Crystal & Symmetry & System & Method & Net spin on the atom (in its Voronoi cell) [electrons] \\
\hline
diamond cubic Si & Fd-3m & Sb on Si's site next to interstitial C, charge 0, spin 1/2, about Cs symmetry, nucleus: C with 3 Si at 1.77 to 1.80 Å, part of the defect, 1.77 Å from the atom with the most spin & r²SCAN on HSE06 geometries & 0.014 \\